Computed values

We ran DFT-PBEsol on the (10-11) Sn4Bi2P surface (space group No. 166) (7.4 Å film) and found that its theoretical band gap is 0.00 eV.

When the (11-20) HgAsP surface (space group No. 156) (7.0 Å film) is calculated with DFT-HSE06 (remark: doubtful: this k-mesh is coarse for a metal), the ionization potential is 4.95 eV.

When the (001) tetragonal CsAgCl2 surface (9.7 Å film) is calculated with HSEsol, the theoretical smallest direct gap is 3.956 eV.

When a slab cut parallel to the (100) plane of V5GaAl2 (about 9 Å thick ({110} on the underlying tetragonal axes)) is calculated with DFT-HSE06, the work function is 4.55 eV.

We ran DFT-PBEsol on the (11-20) surface of SrZn2F6 (space group P-31m) (5.3 Å film) and found that its ionization potential is 7.98 eV.

When Co_Rh in SrRhNiGa2 (space group No. 119) (1 in 5) is calculated with DFT-r2SCAN, the lattice constant a is 4.143 Å, the lattice constant c is 10.78 Å, the mean distance from the doped site to its 4 nearest neighbours is 2.329 Å and the change in volume per atom is -0.859 %.

We ran r²SCAN+rVV10 on neutral V_Ga (next to 1 In and 3 Se) in InGa3Se3S (space group No. 160) (32-atom cell, from the pure elements) and found that its defect formation energy is 2.63 eV.

We ran DFT-HSE06 on Sn_Si in CaCo2SiGe (space group No. 107) (1 in 5) (remark: doubtful: it includes the strain energy of another functional's geometry) and found that its substitution energy is 1.46 eV.